[DFT (PBEsol)] ScTiPd2 (P4/mmm), (110) surface, 8.9 Å film: electronic density of states near the Fermi level (within about 0.2 eV) = 1.117 states/eV per atom
[DFT (r2SCAN)] GaZnFe₄(110) slab (C2/m), 14.0 Å thick film (remark: doubtful): spin polarization near E_F = -21.57 %